Calculated properties

Crystal & Space group & Case & Theory & Remark & Zirconium-91 principal hyperfine coupling (smallest in magnitude) [MHz] & A(⁹¹Zr) principal value (middle in magnitude) [MHz] & ⁹¹Zr principal hyperfine coupling constant of largest magnitude [MHz] \\
\hline
monoclinic zirconia & - & Ge-for-Zr substitution neighboring a vacancy on the O sublattice, charge +1, spin 1/2, on the O site with 3 Zr at a mean 2.09 Å, about C1 symmetry, nucleus: Zr with 7 O at 2.06 to 2.28 Å, 3.72 Å from the atom with the most spin & HSE06 hybrid DFT & this charge is never the stable one; the isotropic part is numerically unsure by about 3 MHz; the isotropic part lacks core polarization & -3.50 & -3.72 & -5.69 \\
HfZrO4 (HZO) & Pc & Y-for-Hf substitution, polar orthorhombic phase, Hf and Zr in alternate (001) planes, charge +1, spin 1, about C1 symmetry, nucleus: Zr with 7 O at 2.06 to 2.24 Å, 4.21 Å from the atom with the most spin & HSE06 hybrid DFT & a lower, rearranged state exists; the defect's images may have set the spin's place; the isotropic part is numerically unsure by about 3 MHz; the isotropic part lacks core polarization & 6.12 & 6.78 & 7.26 \\